formula; space group; system; theory; volume [Å3/atom]
monoclinic PbSSeSn; P2/m, No. 10; -0.5% strain applied along the [100] axis; GAM; 29.6